DFT results

SnSi3 [P-4m2], lattice fixed to that of GeSi3
functional: GFN1-xTB (tight binding)
remark: without LO-TO splitting
highest-frequency Γ mode without LO–TO splitting: 520 1/cm

HfWO4 [Pc], +3.6% shear deformation between [001] and [010]
functional: SevenNet-0 (machine-learned potential)
E(ε) − E(0): 1.733 meV atom⁻¹
shear stress σ_s: 1.570 GPa

BaPbZr2O6 [P4/mmm], -1.5% [110] uniaxial strain
functional: revPBE
cell volume per atom: 15.1 Å3/atom

rock salt RbBr [Fm-3m], under an applied pressure of 2 GPa
functional: revTPSS
hole conductivity effective mass (directional harmonic mean): 1.316 m_0

Sr2AlSbO6 [Fm-3m]
functional: DFT (r2SCAN)
effective mass of electrons: 0.32 m_0

B8N7P [Cm], +0.8% uniaxial strain along [100]
functional: DFT-PBE
cell volume per atom: 6.7 Å3/atom

ScZnAlO4 [R3m]
functional: DFT-PBEsol
cell volume per atom: 10.7 Å3/atom

Ni9Ga3C [P4/mmm], -1.5% (001) biaxial strain
functional: DFT-PBE
computed band gap: 0.00 eV